With a learned potential, which relaxed it where DFT didn't, we obtain for Li3IrAl4 (P4/mmm, no. 123) a volume, as a learned potential alone relaxes it of 13.96 Å³ per atom, a formation energy, as a learned potential alone relaxes it of -0.408 eV per atom and an energy above rivals, as a learned potential alone relaxes it of 67 meV per atom.
Calculations on CsMoAsO6 (Ima2) with DFT-r2SCAN yield a net magnetic moment of 0.00 μB per atom.
Calculations on Ca4Bi2O (I4/mmm) with DFT-r2SCAN yield a net magnetic moment of 0.00 μB per atom.
Calculations on ScSbO4 (Cmmm, no. 65) (temperature: 300) with Boltzmann equation in r2SCAN yield a mean lattice thermal conductivity in r2SCAN at 300 K of 34.3 W/(m K).
Calculations on Rb(AsF3)(BF4) (P1, no. 1) (gap: G0W0) with the Bethe-Salpeter equation (on r2SCAN's bands) yield a binding energy of the lowest singlet exciton by the Bethe-Salpeter equation of 2.840 eV, a height of the first bright exciton above the lowest singlet of 0.000 meV, a separation of the lowest singlet from the first that isn't dark of 0.000 meV, a total oscillator strength of the first bright exciton of 1.60 per nm³, a best-polarised oscillator strength of the first bright exciton of 4.8 per nm³ and a height of the lowest singlet exciton above the lowest triplet of 1950.1 meV.
Calculations on Ba3AsN (P63/m) with DFT-HSE06 yield a calculated band gap of 1.70 eV.
Calculations on Na3Nb2O2(PO4)3 (Cc, no. 9) with DFT-r2SCAN yield a density of 3.35 g/cm³ and a cohesive energy of 5.58 eV/atom.
Calculations on LiPtBe2 (Fm-3m, no. 225) with DFT-PBE yield a formation energy of -0.51 eV per atom.
Calculations on Sc3SnN (Pm-3m, no. 221) with DFT-r2SCAN yield a formation energy of -1.29 eV per atom.
With vdW-DF-cx, we obtain for BiClF2 (R3m, no. 160) a depth of the polar well of 22.2 meV per atom and a barrier to reversing the polarisation of 35.9 meV per atom.
Calculations on CdSb2O4 (C2/m) with r2SCAN+rVV10 yield a mean electron effective mass of 0.77 electron masses.
Calculations on Cu2SiSe4 (I-4, no. 82) with DFT-r2SCAN yield a volume of 21.8 Å³ per atom.